Computed values

The (001) surface of LiCaSb (Pnma) (16.4 Å film) was studied in HSE12, where its share of 589 nm light that the free film absorbs equals 8.260 % and its share of 193 nm light that the free film absorbs equals 19.73 %.

A (001) slab of rock-salt potassium bromide (No. 225) (9.8 Å thick film) was studied in HSE, where its share of 589 nm light that the free film absorbs equals 0.000 % and its share of 193 nm light that the free film absorbs equals 2.277 %.